Calculated properties

BaAg2GeSe3S (#1)
functional: r2SCAN+rVV10
incompressibility: 42 GPa

Pt2PdIn (#123)
functional: DFT (r2SCAN)
incompressibility: 198 GPa